Computed values

Calculations on CaPbZn (P6_3/mmc) with r2SCAN yield a Bader partial charge averaged over Ca sites of 1.41 e, a Bader partial charge averaged over Zn sites of -0.15 e and a Bader partial charge averaged over Pb sites of -1.26 e. With r2SCAN+rVV10, we obtain for O4Rb5Sm (Pmmn) a Bader partial charge averaged over Rb sites of 0.79 e, a Bader partial charge averaged over Sm sites of 1.93 e and a Bader partial charge averaged over O sites of -1.47 e. With r2SCAN, we obtain for Ca3Ag4Sn2 (C2/m) a Bader partial charge averaged over Ca sites of 1.40 e, a Bader partial charge averaged over Ag sites of -0.73 e and a Bader partial charge averaged over Sn sites of -0.65 e. Calculations on S2Sc3Te2 (C2/m) with r2SCAN yield a Bader partial charge averaged over Sc sites of 1.71 e, a Bader partial charge averaged over Te sites of -1.11 e and a Bader partial charge averaged over S sites of -1.45 e.